rev-vdW-DF2 predicts that the reaction Ni(tmeda)Cl2* → NiCl2* + tmeda* on Si-terminated NiSi2(111) (tmeda: tetramethylethylenediamine) (remark: this method missed its lab check; the path may rise further; a lower path, on which other bonds change too, may exist; it probably has a faster way to split; only an estimate, as no saddle converged) has an Ea from the adsorbed reactant of 0.71 eV and a transition-state energy relative to the gas-phase reactant of -0.88 eV.
ωB97M-V/SMD//B3LYP-D4 with no outer waters gives the uncharged aqueous species [Cu(HPO4)(H2O)4] (square pyramidal, doublet, ligand bound by 1 phosphoryl O, protonated at phosphoryl O; ligand, in any protonation state: phosphate) a HOMO eigenvalue of -9.799 eV, a lowest unoccupied MO energy (orbital may be spatially diffuse) of -0.738 eV, a gas-to-solution transfer energy (continuum solvent model) of -274.6 kJ/mol and a molecular dipole moment of 19.86 D.
optB88-vdW//rev-vdW-DF2 gives Co(iPr-amd)2 adsorbed on Co/Si-terminated CoSi(100) (iPr-amd: N,N'-diisopropylacetamidinate) (remark: the same calculation in rev-vdW-DF2 missed its lab check on binding energies; close to its periodic image, so may depend on the cell's size) an adsorption Gibbs free energy ΔG_ads(T, p) at T = 200 °C and p = 10 Pa, harmonic approximation of -2.55 eV, an adsorption Gibbs free energy ΔG_ads(T, p) at T = 300 °C and p = 10 Pa, harmonic approximation of -2.17 eV and an adsorption Gibbs free energy ΔG_ads(T, p) at T = 400 °C and p = 10 Pa, harmonic approximation of -1.79 eV.
r2SCAN+rVV10 predicts that XeF2 adsorbed on fluorinated rutile TiO2(110), with 5.2 terminal F and 5.2 bridging F per nm² (coverage 0.87 per nm², intact) (remark: the surface is metastable, as it has a lower form) has an E_def,surf of 0.02 eV, an adsorbate contribution to the deformation energy of 0.00 eV, an interaction energy between the deformed adsorbate and the deformed surface of -0.34 eV, an E_ads,nl (nonlocal dispersion part of the adsorption energy) of -0.16 eV, a ΔZPVE upon adsorption of 0.01 eV and a highest adsorbate harmonic frequency of 546 cm-1.
transition-state theory on HSE06-D3(BJ)//r2SCAN+rVV10 predicts that the reaction O-H* + RuO4 → O-RuO3(OH)* at a full inhibitor layer of butylphosphonic acid (bound by BuPO3H2 + OH* → PC4H10O3* + H2O; 3.4 per nm²), less one molecule per cell, on non-crystalline SiO2 with 4.1 surface OH groups per square nanometer (surface cell area 1.45 nm², p = 10 Pa) (remark: not checked against measurements; an unconfirmed saddle; one patch of a glass that a learned potential made; the product can fall back, so it assumes a further step that takes 1 s; the slab has a lower form; with estimated vibrations) has a log10 of the net rate per site in s⁻¹ at 150 °C, for this reaction in the absence of competing ones of -21.5, a log10 of the net rate per site in s⁻¹ at 250 °C, for this reaction in the absence of competing ones of -19.7 and a log10 of the net rate per site in s⁻¹ at 350 °C, for this reaction in the absence of competing ones of -18.5.
transition-state theory on HSE06-D3(BJ)//r2SCAN+rVV10 with a CCSD(T) cluster correction predicts that the etch step (*Si)SiHCl2 → *SiH + SiCl2(g) (SiCl2 leaving) on H-Si(111) surface with each top Si atom singly terminated (1.15 nm² slab model) (remark: r2SCAN+rVV10 missed its lab check on barriers) has a log10 of the barrier-crossing rate constant in s⁻¹ at 25 °C of -22.4, a log10 of the barrier-crossing rate constant in s⁻¹ at 250 °C of -7.2 and a log10 of the barrier-crossing rate constant in s⁻¹ at 600 °C of 0.9.
DLPNO-CCSD(T)/CBS//B3LYP-D4 plus ωB97M-V/SMD solvation gives the aqueous oxidation of the Si-Si bond of SiH3-SiH3 (a cluster model of silicon) by H2O2 (3 further explicit waters, etchant at 1 mol/L, multistep oxidation) (remark: this method missed its lab check) an activation free energy at 25 °C (largest rise from the reactants or any earlier minimum) of 143.1 kJ/mol and a lg(k/s⁻¹) per bond from Eyring theory at 25 °C and c(etchant) = 1 mol/L of -12.3.
r2SCAN-D4//ωB97X-D3(BJ) predicts that cleavage of the GaFI–I bond in gas-phase GaFI2 (remark: not checked against measurements) has a bond dissociation energy at 0 K of 2.80 eV.
optB88-vdW//rev-vdW-DF2 gives the reaction Ru(chd)(CO)3(g) + SiCl4(g) + H2(g) → RuSi(s) + C6H6(g) + 3 CO(g) + 4 HCl(g) (chd: 1,3-cyclohexadiene) (remark: this method missed its lab check, putting depositions too far uphill) an electronic energy of reaction of 4.59 eV, a ΔG at 200 °C with each gas at 1 bar of 0.75 eV, a ΔG at 300 °C with each gas at 1 bar of 0.03 eV and a ΔG at 400 °C with each gas at 1 bar of -0.68 eV.
ωB97X-D3(BJ) predicts that gaseous InCl(OEt)⁺ (singlet, cation of: chloro(ethoxo)indium) (remark: the ion is at best metastable) has an internuclear separation R(In–Cl) of 2.200 angstrom, an internuclear separation R(In–O) of 1.892 angstrom and a Cl–In–O valence angle of 173 °.
ωB97M-V/C-PCM//B3LYP-D4 gives Ga-As bond oxidation by H2O2 + H3O⁺ (aqueous, Ga(OH)2(H2O)-AsH2 cluster as a model for GaAs) (microsolvated by 3 additional waters, 1 M etchant with its components preassociated, oxidation via a stepwise route) (remark: this method missed its lab check; the change with temperature is unreliable; B3LYP-D4 and ωB97M-V disagree, so the saddle may be misplaced; probably too high, as this functional overestimates saddles with a long O-O bond; the metal has fewer neighbors than in many solids, so may react far more easily than its film; the metal may hold too few waters; ωB97M-V's barriers on metals are below measured ones) a per-bond log10 TST rate (rate in s⁻¹) for 1 M preassociated etchant at T = 80 °C of -6.9.
HSE06 + transition-state theory with r2SCAN prefactors gives oxygen vacancy in amorphous In2O3 (independent structural model 1 with 180 atoms) (remark: a learned potential made the glass; not checked against measurements; corrected for the glass's own relaxation; a lower path may be missing) an effective activation energy of defect diffusion, charge state +2, 100 to 400 °C of 0.85 eV and a base-10 logarithm of the diffusivity prefactor D0 in cm²/s in the +2 charge state, 100–400 °C of -1.6.
HSE06 gives an O vacancy with added NH near the a-Al2O3/a-InGaZnO4 interface (0.4 Å deep in a-Al2O3, measured from interface 2) (remark: one site in one model; the passivant doesn't stay bonded at the defect) a net magnetic moment (spin only) in charge state +1 of 1 μ_B and a largest local magnetic moment by Hirshfeld analysis, on N, charge state +1 of 0.66 μ_B.
r2SCAN+rVV10 predicts that Ta adatom on freestanding 1H-MoS2 (monolayer) with one Mo atom substituted by Nb (at its adsorption site) (remark: this method missed its lab check) has a normal distance to the central plane of the 2D layer of 3.11 angstrom.
r2SCAN on r2SCAN+rVV10 geometries predicts that a C atom (in C6H16N, which has no bond to the surface; bonded to 2 H, N and C; one of 3 alike) of reacted NEt3 (turned into C6H16N (with H from the slab, with no bond to the surface)) on (111) face of TiN with a full O adlayer, one-third H-capped, occupying the positions of the missing next N layer (adsorption density 1.08 nm⁻²) (remark: an idealized termination; other products may be lower; the hole is probably overscreened in this small cell; a charge-transfer final state, so the main line may lie higher) has a Bader charge on core-ionised C, counting the hole's positive charge of -0.79 e and a Bader electron gain ΔN of the adsorbate in response to core ionization (overestimates the transferred charge) of 0.60.
transition-state theory on r2SCAN+rVV10 gives the reaction Mo(NtBu)2(NMe2)2 → C12H29MoN4* + H* (by C-H scission; Mo(NtBu)2(NMe2)2 = bis(tert-butylimido)bis(dimethylamido)molybdenum) on clean Pt(111) surface (surface cell area 1.07 nm², p = 10 Pa) (remark: this method missed its lab check on sticking probabilities; its electronic state is in doubt; with estimated vibrations) a log10 of the net rate per site in s⁻¹ at 150 °C, for this reaction in the absence of competing ones of 4.1, a log10 of the net rate per site in s⁻¹ at 250 °C, for this reaction in the absence of competing ones of 4.1, a log10 of the net rate per site in s⁻¹ at 350 °C, for this reaction in the absence of competing ones of 4.1 and a log10 of the net rate per site in s⁻¹ at 450 °C, for this reaction in the absence of competing ones of 4.0.
r2SCAN predicts that an O atom (bonded to 1 In and 2 Ga; 3.51 Å from the defect) at interstitial H (charge -1; as a hydroxyl; nearest metals Ga at 2.5 Å, In at 2.6 Å, Ga at 2.7 Å, Ga at 3.0 Å and Ga at 3.1 Å) in a-InGaO (In:Ga = 1:5) (remark: such values missed their lab check; a learned potential made the glass; metals trap two of the electrons, and in HSE06 such forms are almost never as stable as charge +1) has a ¹⁷O quadrupolar coupling constant C_Q of 4.66 MHz and a η (EFG) of 0.46.
r2SCAN predicts that Ru-doped Cu Σ5 (310)[001] symmetric tilt grain boundary (fcc) (Cu-site substitution, d = 1.6 Å from the GB plane, GB area per solute 0.81 nm²) (remark: this method missed its lab check) has an impurity segregation energy with respect to the substitutional position in bulk Cu (negative = attractive) of 0.02 eV.
ωB97M-V//ωB97X-D3(BJ) predicts that cleavage of the NbBr2–Br bond in gas-phase NbBr3 (remark: not checked against measurements) has a bond dissociation energy at 0 K of 3.59 eV.
HSE06 gives the point defect H_i in B3 AlP a most positive thermodynamically stable charge state of 1 e and a lowest stable charge state of -1 e.
HSE06 on r2SCAN+rVV10 geometries gives a freestanding HfO2 membrane with (010) faces and 6 cation layers, derived from the monoclinic P21/c polymorph (after adsorption of 1 H2O per 26 Å² on each of the two surfaces) (remark: not checked against measurements; sensitive to the arrangement of H; the k-mesh can miss a band edge) an E_vac − E_CBM(bulk) at the surface with the higher vacuum level of 2.19 eV and a χ (bulk CBM, lower-E_vac side) of 1.89 eV.
B3LYP-D4/C-PCM gives the second transition state in the aqueous cleavage of the Ge-Ge bond of GeH2(OH)-GeH3 (a cluster model of germanium) by water (3 further explicit waters, in pure water, direct path with no adduct; at this point: H transfer) a d(Ge–Ge) for the bond to the leaving group of 4.232 angstrom and an imaginary-mode frequency νi (magnitude) of 748 cm-1.
RPBE + harmonic transition-state theory on rescaled rev-vdW-DF2 geometries and vibrations gives outward diffusion of H at the Si-terminated MnP-type RhSi(011) surface (axes b < a < c, 1.3 H atoms/nm², from its most stable site up to 2.15 Å deep to that on the surface, no tunneling) (remark: not checked against measurements) a log₁₀ rate constant (s⁻¹) at 200 °C of 10.4, a log₁₀ rate constant (s⁻¹) at 300 °C of 10.9 and a log₁₀ rate constant (s⁻¹) at 400 °C of 11.3.
scalar-relativistic r2SCAN gives the Si + Fe system (two neutral atoms in free space) (lowest-lying electronic state obtained) an energy of the second-lowest electron configuration found relative to the lowest at r = 1.1 Å of 0.43 eV, an energy of the second-lowest electron configuration found relative to the lowest at r = 1.2 Å of 0.56 eV, an energy of the second-lowest electron configuration found relative to the lowest at r = 1.3 Å of 0.17 eV, an energy of the second-lowest electron configuration found relative to the lowest at r = 1.4 Å of 0.69 eV, an energy of the second-lowest electron configuration found relative to the lowest at r = 1.5 Å of 0.52 eV and an energy of the second-lowest electron configuration found relative to the lowest at r = 1.6 Å of 0.25 eV.